Computed values

r2SCAN+rVV10 gives the band of the bend of OH bonded to Si (mixed with the Si-O stretch of OH bonded to Si; 3 modes per cell) at the reacting site after the step O-H* + O-HfCl3* → (O)2HfCl2* + HCl (earlier: HfCl4 binds at O-H and loses Cl as HCl) on amorphous SiO2 with a surface OH density of 4.1 nm⁻² (1.5 nm² cell) (remark: such values missed their lab check in r2SCAN+rVV10; one small patch, and a learned potential made the glass; the product may have lower forms; less sure, as it couples to atoms that were held) an intensity-weighted ⟨ν̃_harm⟩ of 882 cm^-1.

DFT-PBEsol predicts that the band of the symmetric Si-Cl stretch of Cl bonded to Si (mixed with the skeletal bend at SiH bonded to C and two Cl; one mode per cell) at the reacting site after the step SiH2Cl2(g) → SiHCl2* + H* (at the two atoms of one dimer (bare Si and bare C)) on clean Si(001)-2×1 (2.4 nm² cell) (remark: the product may have lower forms) has a harm. freq. of 494 cm^-1.

RPBE at r2SCAN's lattice gives a complex of substitutional P on the Si site and substitutional P on the Si site (PSi–PSi) in β-silicon nitride (charge -2, C1 symmetry, local vibrational mode: the highest of 4 found about its light atoms, mainly a stretch of N-P) (remark: further local modes may be missing) a harm. freq. of 1263 cm^-1.

rev-vdW-DF2 gives the band of the skeletal bend at OH bonded to two Sr and Ti (mixed with the skeletal bend at OH bonded to two Sr; 3 modes per cell) on hydroxylated tetragonal SrTiO3(001), SrO-ended, with 3.3 OH that bridge two Sr and 3.3 lattice OH per nm² (1.2 nm² cell) (remark: such values missed their lab check in r2SCAN+rVV10; the real surface's full reconstruction is left out; less sure, as it couples to atoms that were held) an intensity-weighted ⟨ν̃_harm⟩ of 462 cm^-1.

r2SCAN+rVV10 gives the band of the antisymmetric deformation of CH3 bonded to C (2 modes per cell) at the reacting site after the step EtSH → SEt* + H* (EtSH dissociates at a bond to H) on bare Co(0001) (0.8 nm² cell) (remark: such values missed their lab check in r2SCAN+rVV10; the product may have lower forms) an intensity-weighted ⟨ν̃_harm⟩ of 1468 cm^-1 and a harmonic freq. (deuterated, H → D) of 1057 cm^-1.

ωB97X-D3(BJ) predicts that gaseous MnO3 (name: manganese trioxide) has a harmonic wavenumber of normal mode 1 of 6 in order of increasing frequency of 112 cm^-1, a harmonic wavenumber of normal mode 2 of 6 in order of increasing frequency of 369 cm^-1, a harmonic wavenumber of normal mode 3 of 6 in order of increasing frequency of 370 cm^-1, a harmonic wavenumber of normal mode 4 of 6 in order of increasing frequency of 971 cm^-1, a harmonic wavenumber of normal mode 5 of 6 in order of increasing frequency of 1019 cm^-1 and a harmonic wavenumber of normal mode 6 of 6 in order of increasing frequency of 1019 cm^-1.

HSE06 at r2SCAN's lattice gives a complex of the H interstitial and an O interstitial (H(i)–O(i)) in baddeleyite-type hafnium oxide (charge -1, C1 symmetry, local vibrational mode: the 3rd highest of 3, a bend or wag of H across its bond to O) (remark: may lie within the host's longitudinal optical band) a harm. freq. of 886 cm^-1.

DFT-r2SCAN predicts that a complex of substitutional C on the Al site and an O interstitial (C(Al)–O(i)) in α-alumina (charge +1, C1 symmetry, local vibrational mode: the highest of 4, mainly a stretch of O-C) (remark: its lab check passed, but had no case like this) has a harm. freq. of 1132 cm^-1, an ω_harm (¹²C → ¹³C at the defect's C) of 1100 cm^-1 and an ω_harm (¹⁶O→¹⁸O, one O at 1.38 Å from defect C) of 1124 cm^-1.

DFT-r2SCAN gives a complex of substitutional Ge on the In site and substitutional N on the O site (GeIn–NO) in c-indium oxide (charge 0, C1 symmetry, local vibrational mode: the only one) (remark: its lab check passed, but had no case like this) a harm. freq. of 707 cm^-1 and a harmonic vibrational frequency with the defect's ¹⁴N replaced by ¹⁵N of 688 cm^-1.

ωB97X-D3(BJ) gives gaseous CoCl2⁻ (triplet, anion of: cobalt dichloride) a harmonic wavenumber of normal mode 1 of 4 in order of increasing frequency of 101 cm^-1, a harmonic wavenumber of normal mode 2 of 4 in order of increasing frequency of 103 cm^-1, a harmonic wavenumber of normal mode 3 of 4 in order of increasing frequency of 283 cm^-1 and a harmonic wavenumber of normal mode 4 of 4 in order of increasing frequency of 395 cm^-1.

ωB97X-D3(BJ) gives gaseous SeBr3 (name: selenium tribromide) a harmonic wavenumber of normal mode 1 of 6 in order of increasing frequency of 65 cm^-1, a harmonic wavenumber of normal mode 2 of 6 in order of increasing frequency of 101 cm^-1, a harmonic wavenumber of normal mode 3 of 6 in order of increasing frequency of 103 cm^-1, a harmonic wavenumber of normal mode 4 of 6 in order of increasing frequency of 186 cm^-1, a harmonic wavenumber of normal mode 5 of 6 in order of increasing frequency of 218 cm^-1 and a harmonic wavenumber of normal mode 6 of 6 in order of increasing frequency of 328 cm^-1.

HSE06 at r2SCAN's lattice predicts that a vacancy of In next to interstitial H in zinc-blende InP (space group F-43m) (charge -2, C3v symmetry, local vibrational mode: the highest of 3, mainly a stretch of P-H) has a harmonic frequency calculated in the 64-atom host supercell with one k-point of 2385 cm^-1.